Simulation summary

Calculations on a substitutional arsenic impurity at the yttrium site (As(Y)) in YAl3N4 [Cm] (ordered alloy) with HSE06 (remark: the host's gap may be too narrow) yield an E(+2/0) - E_VBM of 2.78 eV and an E_CBM - E(+2/0) of 0.96 eV.

Calculations on a tantalum interstitial defect (Ta(i)) in t-Te with r²SCAN+rVV10 with HSE06 band edges (remark: an unsure finite-size correction; a lower state may be missing; spin-orbit coupling matters here, and is left out; less sure for a partly filled d or f shell; a charge may not be stable; this method missed its lab check) yield an E(0/−1) - E_VBM of 0.51 eV and an E_CBM - E(0/−1) of 0.11 eV.